Computed values

crystal & space group & theory & result \\
\hline
MgIn2Ga & R-3m & DFT-r2SCAN & ρ 5.30 g cm⁻³; signed distance to the hull of all other phases (positive above) 60 meV atom⁻¹; cohesion energy 2.39 eV atom⁻¹; DOS at EF 0.31 per eV per atom \\
SrAl3Ge2 & C2/m, monoclinic & the learned potential PET-MAD, at its own relaxed structure and not DFT's & mean atomic volume of the MLFF-optimized structure 22.26 Å3/atom; formation energy ΔEf with structures relaxed and evaluated by a machine-learned interatomic potential -0.379 eV atom⁻¹; ΔE_MLIP vs. competing phases (all phases MLIP-relaxed) 40 meV atom⁻¹ \\